Formula  Case  Theory  Remark  Average interatomic distance in the bonds that stretch [angstrom]
SiO<sub>2</sub>(101) (α-cristobalite, 4.9 single silanols/nm²)  band of the Si-O stretch of OH bonded to Si (mixed with the bend of OH bonded to Si; motion of the slab's own bonds; 5 modes per cell) at the reacting site after the step Hf-O-H* + AlMe3 → Hf-O-AlMe2* + CH4 (earlier: HfCl4 binds at O-H and loses Cl as HCl, then H2O replaces the grafted group's Cl with OH, releasing HCl (three times)), 1.6 nm² cell  rev-vdW-DF2  the product may have lower forms  1.630